Simulation summary

At the revTPSS level, HfTiN2 (space group P4/nmm) shows a density of states N(E) averaged over approximately EF ± 0.4 eV of 0.370 states/eV per atom. According to DFT (PBEsol), Mo_Nb in ScNbSi4 (space group No. 139) (substituted fraction x = 1/4) has a density of states N(E) averaged over approximately EF ± 0.4 eV of 0.556 states/eV per atom. At the r2SCAN meta-GGA level, Fe3Ru (space group No. 221) (remark: doubtful) shows a density of states N(E) averaged over approximately EF ± 0.4 eV of 1.433 states/eV per atom. At the DFT (PBE) level, Fe2CoNi5 (space group No. 47) shows a density of states N(E) averaged over approximately EF ± 0.4 eV of 0.790 states/eV per atom, a near-EF spin polarization of -55.42 % and a largest atomic spin magnetic moment of 2.844 Bohr magnetons. At the DFT (PBEsol) level, Nb_Zr (site 2 of 3) in TiZr5N6 (space group No. 187) (x_Nb = 20%) shows a density of states N(E) averaged over approximately EF ± 0.4 eV of 0.318 states/eV per atom. According to DFT (PBE), As substituting for P in Ir2P (space group Fm-3m) (1 in 8) has a density of states N(E) averaged over approximately EF ± 0.4 eV of 0.356 states/eV per atom. According to r2SCAN meta-GGA, Nb_Ti in ZrTiNO (space group No. 160) (x_Nb = 25%) has a density of states N(E) averaged over approximately EF ± 0.4 eV of 0.395 states/eV per atom. At the DFT-LDA level, Hf2S2SeTe (space group No. 6) shows a density of states N(E) averaged over approximately EF ± 0.4 eV of 0.183 states/eV per atom. At the r2SCAN meta-GGA level, TaNb2WO8 (space group No. 35) shows a density of states N(E) averaged over approximately EF ± 0.4 eV of 0.383 states/eV per atom, a G_Hill of 87.51 GPa and an isotropic Young's modulus in the Voigt–Reuss–Hill (VRH) scheme of 234.6 GPa. At the r2SCAN meta-GGA level, P_Ge in WGe (space group No. 198) (x_P = 12.5%) shows a density of states N(E) averaged over approximately EF ± 0.4 eV of 0.544 states/eV per atom. At the r2SCAN meta-GGA level, TaTi2C2Si (space group No. 187) shows a density of states N(E) averaged over approximately EF ± 0.4 eV of 0.354 states/eV per atom. At the DFT-LDA level, Sb_Ta in TaIrO4 (space group No. 31) (x_Sb = 12.5%) shows a density of states N(E) averaged over approximately EF ± 0.4 eV of 0.301 states/eV per atom. At the TPSS level, HfZr2TiN4 (space group No. 10) shows a density of states N(E) averaged over approximately EF ± 0.4 eV of 0.347 states/eV per atom. According to DFT (PBEsol), Pt5Cu3Al2 (space group No. 12) has a density of states N(E) averaged over approximately EF ± 0.4 eV of 0.491 states/eV per atom. According to DFT-LDA, neutral V_Hf in B1 hafnium carbide (32-atom simulation cell) has a density of states N(E) averaged over approximately EF ± 0.4 eV of 0.249 states/eV per atom. According to DFT (PBE), a neutral Au interstitial in Sc2AuGaTe5 (space group P3m1) (36-atom cell) has a density of states N(E) averaged over approximately EF ± 0.4 eV of 0.329 states/eV per atom.